compound, symmetry, functional, remark, highest-frequency Γ mode without LO–TO splitting [cm^-1]
LuBiO2, R-3m, vdW-DF-cx, without LO-TO splitting, 555